Simulation summary

monoclinic rubidium terbium zirconium sulfide Rb₂Tb₂ZrS₆ (C2/m) | r²SCAN+rVV10 (remark: 4f levels left out) | computed band gap 2.21 eV
monoclinic lithium copper mercury fluoride Li₂CuHgF₈ (C2/m) | hybrid DFT (HSE06) | computed band gap 2.16 eV